DFT results

Crystal & Symmetry & Method & Remark & Formation energy [eV per atom] \\
\hline
SrCaSb₂O₂Se₃ & Cm & WC & - & -1.5 \\
MgSc₂Au & P4/mmm & r2SCAN+SOC & - & -0.5 \\
PtAg₃ & C2/m & r2SCAN+SOC & doubtful: it includes the strain energy of another functional's geometry & 0.0 \\
ordered In₀.₈Ga₀.₂P₀.₄As₀.₆ & C2 & PET-MAD-S 1.6 (machine-learned potential) & - & -0.4 \\
CdCN2 & R-3m & r2SCAN+D3(BJ) & - & -0.1 \\
HfTaMn₂ & P4/mmm & DFT-PBEsol & - & -0.2 \\
V2MnPd6 & C2/m & vdW-DF-C09 & doubtful: it includes the strain energy of another functional's geometry & -0.2 \\
ordered In₀.₁Ga₀.₇Al₀.₂As₀.₂Sb₀.₈ & Pm & PET-OMat-S+D3(BJ) (machine-learned potential) & - & -0.1 \\
Pb₄AtI₇ & Cm & rVV10 & - & -1.0 \\
MgZn2Cd3S2Se4 & Cm & PET-OMAD-S (machine-learned potential) & - & -0.7 \\
ordered CdGeP₁.₅As₀.₅ & C2 & PET-MAD-S 1.6 (machine-learned potential) & - & -0.2 \\
In₇Te₁₀ & R32 & optB88-vdW & doubtful: it includes the strain energy of another functional's geometry & -0.3 \\